Simulation summary

Task: estimate the LDA result for Sb4GaVO10 in Cm (-0.8% biaxial strain in the (001) plane) (remark: doubtful).
Answer: hole mass (harmonic mean over directions) 2.957 m_e

Task: estimate the LDA result for Cs3AgO in P63/mmc (remark: doubtful).
Answer: hole mass (harmonic mean over directions) 6.889 m_e

Task: estimate the PBEsol result for ordered MoS$_{0.5}$SeTe$_{0.5}$ in #156.
Answer: hole mass (harmonic mean over directions) 1.010 m_e

Task: estimate the PBEsol result for NaBiZr$_{2}$O$_{6}$ (sodium bismuth zirconium oxide) in #123 (remark: doubtful).
Answer: hole mass (harmonic mean over directions) 1.657 m_e

Task: estimate the rev-vdW-DF2 result for ordered W$_{0.75}$Mo$_{0.25}$SeTe in #6 (under uniaxial strain of -2.4% in the [100] direction).
Answer: hole mass (harmonic mean over directions) 0.588 m_e, energy relative to the unstrained cell 6.337 meV/atom and uniaxial stress, positive in tension -3.649 GPa

Task: estimate the r2SCAN result for PbSi5C6 in P3m1.
Answer: hole mass (harmonic mean over directions) 0.619 m_e

Q: What does PBE+D3(BJ) give for CaCl$_{2}$ (calcium chloride) in #166 (constrained to the CdCl$_{2}$ lattice)?
A: The hole mass (harmonic mean over directions) is 1.117 m_e.

Task: estimate the SCAN result for MgTiO$_{3}$ (magnesium titanium oxide) in #99 (at 5 gigapascals).
Answer: hole mass (harmonic mean over directions) 1.642 m_e

Q: What does vdW-DF-cx give for ZnO (zinc oxide) in #136 (+3% (001) biaxial strain, out-of-plane dimension fixed)?
A: The hole mass (harmonic mean over directions) is 0.422 m_e, the energy relative to the unstrained cell is 17.49 meV/atom and the mean in-plane stress, positive in tension is 7.070 GPa.
Experiment gives unstrained ZnO (P63mc) a hole mass of 0.59 m_e (overall value).

Task: estimate the PBE result for BaZnOSe in Pm (+3% biaxial strain in the (001) plane, other dimensions held).
Answer: hole mass (harmonic mean over directions) 0.729 m_e and mean in-plane stress, positive in tension 2.354 GPa

Task: estimate the r2SCAN result for AlGa$_{2}$As$_{2}$P in #119.
Answer: hole mass (harmonic mean over directions) 0.193 m_e

Q: What does r²SCAN+rVV10 give for Ge$_{2}$As$_{2}$Te$_{5}$ in #164 ((0001) in-plane biaxial strain of -1.2%)?
A: The hole mass (harmonic mean over directions) is 0.110 m_e.